Computed values

C1 Ge2 La2 Mn2 [C2/m]
functional: DFT-r2SCAN
d(log moment)/d(log volume): 0.82
bulk modulus of elasticity: 80.2 GPa

Ta6VMo5 [Immm]
functional: DFT-r2SCAN
d(log moment)/d(log volume): 2.31
bulk modulus of elasticity: 227 GPa

SrYGa [Cmcm]
functional: DFT-r2SCAN
d(log moment)/d(log volume): 1.51
bulk modulus of elasticity: 25.8 GPa

Ag1 Co2 Zn9 [P4/mmm]
functional: DFT-r2SCAN
d(log moment)/d(log volume): 1.46
bulk modulus of elasticity: 113 GPa

Cr5S8 [C2/m]
functional: DFT-r2SCAN
d(log moment)/d(log volume): 0.44
bulk modulus of elasticity: 67.7 GPa

Co3 Ni3 Ta2 [Pmmm]
functional: DFT-r2SCAN
d(log moment)/d(log volume): 3.06
bulk modulus of elasticity: 251 GPa

As2 Hf6 Mn1 [P-62m]
functional: DFT-r2SCAN
d(log moment)/d(log volume): 2.56
bulk modulus of elasticity: 128 GPa

Hf1 Nb1 Zn8 Zr2 [R3m]
functional: DFT-r2SCAN
d(log moment)/d(log volume): 0.81
bulk modulus of elasticity: 124 GPa